First-principles data

| Formula | Symmetry | Case | Method | Remark | Result |
|---|---|---|---|---|---|
| Cd2SeS | P-4m2 | 4 + 4 superlattice | PET-OMat-S (machine-learned potential) | - | cell volume per atom 28.0 Å3/atom |
| TaIr | Cmcm | - | DFT-HSE06 | without LO-TO splitting | maximum zone-center phonon frequency (no LO-TO splitting) 184 cm-1 |
| Hf2Ru | P4/mmm | - | DFT-PBEsol | - | cell volume per atom 18.1 Å3/atom |
| CaScCuTe3 | P21/m | - | DFT-r2SCAN | - | crystallographic density Dx 5.356 g/cm3; average distance from each atom to its closest neighbor 2.830 Å; unit-cell parameter a 8.361 Å; b-axis lattice constant 4.154 Å; lattice parameter c 9.756 Å; lattice angle β of the conventional cell 103.5 degrees |
| CdZnSeTe | P3m1 | - | DFT-HSE06 | - | cell volume per atom 29.0 Å3/atom |
| HfZr5N6 | P4/mmm | - | DFT-PBEsol | - | density of electronic states g(E) within roughly 0.4 eV on either side of the Fermi level 0.316 states/eV per atom; Hill-averaged shear modulus GH 164.6 GPa; E_Hill 410.9 GPa; second-order elastic constant C11 476.6 GPa; second-order elastic constant C12 240.1 GPa; second-order elastic constant C13 106.4 GPa |
| GeSi5C2 | R3m | - | HSE12s | - | density of electronic states g(E) within roughly 0.2 eV on either side of the Fermi level 0.106 states/eV per atom |
| CsCl-type LaIn | - | - | DFT-r2SCAN | - | calculated energy gap 0.00 eV |
| BaSr2Y | P4/mmm | - | HSE03 | - | density of electronic states g(E) within roughly 0.2 eV on either side of the Fermi level 1.096 states/eV per atom; mean magnitude of the group velocity on the Fermi surface 1.719 10⁵ m/s |
| ordered Cd0.5Zn0.5S0.625Se0.375 | R3m | - | optPBE-vdW | doubtful: it includes the strain energy of another functional's geometry | E_f -0.72 eV per atom |
| Hg7Se5Te2 | R-3m | - | r2SCAN+rVV10 | doubtful | density of electronic states g(E) within roughly 0.4 eV on either side of the Fermi level 0.385 states/eV per atom |
| TiWNi2Zn2 | P-3m1 | - | WC | - | density of electronic states g(E) within roughly 0.2 eV on either side of the Fermi level 0.434 states/eV per atom |